With r2SCAN, we obtain for tetragonal SnCdNa2S4 [I-4] an enthalpy of formation of -0.96 eV per atom.
Calculations on orthorhombic CaHfO3 [Pnma] with r2SCAN+rVV10 yield an enthalpy of formation of -3.71 eV per atom. Measurements on CaHfO3 (Pnma) find a formation enthalpy of -433 kcal/mol (298 K).